compound	symmetry	case	functional	remark	result
hexagonal La2O3	-	Sc at the La position (ScLa)	DD-RSH-CAM	-	nearest-neighbour Sc–O distance, charge state -2 1.97 Å; distance of the Sc atom from the lattice site, charge -2 0.51 Å
unsaturated bond on a Si atom bonded to three N atoms, close to the interface of Si3N4 on the polar faces of Al0.25Ga0.75N	-	1.0 Å into the amorphous Si3N4 from interface 2, the N face, (000-1), of Al0.25Ga0.75N against Si3N4, total charge 0, reaction: Si• + HF → Si-F + H	HISS	one path at one site in one model; the released atom ends up bonded, not free; not checked against measurements	TS energy referenced to the separated reactants, neutral dangling bond and gas-phase HF -0.36 eV; total-energy change from separated reactants to separated products -0.82 eV
Ge(001)-2x1:Br	-	reaction H2(g) + Br* → H* + HBr(g) (exchange with a surface group; the two bonds swap partners) at a surface Ge atom, 2.56 nm² cell	ωB97M-V//r²SCAN+rVV10 with a CCSD(T) cluster correction	not checked against measurements	precursor-state adsorption energy before reaction (negative = bound) -0.04 eV; reaction energy from separated reactants to separated products 0.64 eV; product-complex energy relative to the separated reactants (products adsorbed, not yet desorbed) 0.45 eV; product desorption energy 0.19 eV
the gas-phase dissociation HfMe3 → HfMe2 + CH3	-	-	PBE0-D3(BJ)//ωB97X-D3(BJ)	not checked against measurements; the spin-orbit correction may lower a closed shell slightly too much	0 K bond dissociation energy 3.13 eV
TiN(111), with a full layer of NH in the places of the next N versus amorphous SiO2 with 4.1 OH per nm²	-	initial uptake of HfCl4 after the inhibitor (dimethylamino)trimethylsilane (100 Pa; a layer with a one-molecule gap in each cell wherever it stays), precursor at 10 Pa	transition-state theory on rev-vdW-DF2//r²SCAN+rVV10 (no better than guessing on published processes)	this method missed its lab check on sticking probabilities; first steps on ideal surfaces, not a film's selectivity; one patch of a glass that a learned potential made; the slab has a lower form; this approach missed its lab check on selectivity; uptake on SiO2 may be too high	log10 of the uptake rate on NH-covered TiN over that on SiO2 (150 °C) 3.1; log10 of the uptake rate on NH-covered TiN over that on SiO2 (250 °C) 3.4
amorphous In-Ga-Zn oxide (In:Ga:Zn = 1:3:6)	-	O atom (bonded to 3 Zn; to 1 In and 2 Zn without the defect; 2.94 Å from the defect) at an O vacancy holding one H (charge -1; as H on metal; the missing O was bonded to 1 In, 1 Ga and 2 Zn; nearest metals Ga at 1.9 Å, Zn at 2.0 Å, Zn at 2.3 Å, In at 2.9 Å and Zn at 3.5 Å)	LAK on r²SCAN geometries	such values missed their lab check; a learned potential made the glass; it may ionize in a larger cell; metals trap two of the electrons, and in HSE06 such forms are almost never as stable as charge +1	¹⁷O C_Q 4.82 MHz
perovskite (SrTiO3)_4 containing 1 substitutional Ba at Sr positions	-	(110) film at 0% biaxial strain, space group Pm, pseudocubic axes a ≤ b, single domain at 0 K and fixed strain	r²SCAN+rVV10 with PBEsol's Born charges and ε∞	this method missed its lab check; functionals disagree over twofold along one direction; for one orientation of the dopants; the cell is polar, so this may be a frozen ferroelectric's response; omits the quantum motion that keeps real SrTiO3 non-polar	mean static dielectric constant ε0 200; static εr perpendicular to the film surface 145; static dielectric constant ε0 in the a direction 189; static dielectric tensor component εbb 189; static permittivity parallel to the c axis 223
Mo((CH3)3CN)2(N(CH3)2)2 adsorbed on Mo(111)	-	-	optB88-vdW//rev-vdW-DF2	the same calculation in rev-vdW-DF2 missed its lab check on binding energies; some starts fell apart, so it may be short-lived	Gibbs adsorption energy within the harmonic approximation at 200 °C and 10 Pa -2.78 eV; Gibbs adsorption energy within the harmonic approximation at 300 °C and 10 Pa -2.36 eV; Gibbs adsorption energy within the harmonic approximation at 400 °C and 10 Pa -1.95 eV
hydroxylated m-ZrO2(-111) surface (4.5 bridging OH/nm²)	-	HfCl4 adsorbed on a full inhibitor layer of butylphosphonic acid (bound by BuPO3H2 + OH* → PC4H10O3* + H2O; 4.5 per nm²), less one molecule per cell,, 1.33 nm² cell	optB88-vdW//r²SCAN+rVV10	not checked against measurements; a better pose may have been missed; includes a rearrangement of the surface; the reference layer relaxed to a lower form	energy of molecular adsorption, with negative values meaning bound -0.72 eV
a-InGaZnO4	-	Ga atom (bonded to 4 O; 3.25 Å from the defect) at interstitial H (charge -1; as a hydroxyl; nearest metals Ga at 2.6 Å, Zn at 2.6 Å, Zn at 2.7 Å, In at 3.0 Å and Ga at 3.2 Å)	HSE06 on r²SCAN geometries	such values missed their lab check; a learned potential made the glass; it may ionize in a larger cell; metals trap two of the electrons, and in HSE06 such forms are almost never as stable as charge +1; includes a lasting rearrangement of the glass	gallium-71 quadrupolar coupling C_Q -27.8 MHz
Al3Sc	Pm-3m	Fe_Al at the (111) APB, with a shift of 1/2[1-10]	r2SCAN	-	magnetic moment of the iron atom on the lattice site closest to the fault 2.60 μB; local magnetic moment on Fe in the bulk-like region away from the fault 2.51 μB
amorphous Al2O3	-	one Ar atom, at one cell's bottleneck, in a ring of 6 Al and 6 O atoms, centred 1.42 Å from the nearest atom of the undisturbed glass, closest contact Ar to Al 2.45 Å	PBE0-D3(BJ) on r²SCAN+rVV10 geometries	not checked against measurements; a learned potential made the glass; bonds of the glass change	activation energy of permeability (peak of the lowest-barrier path across the glass, gas-phase reference) 4.43 eV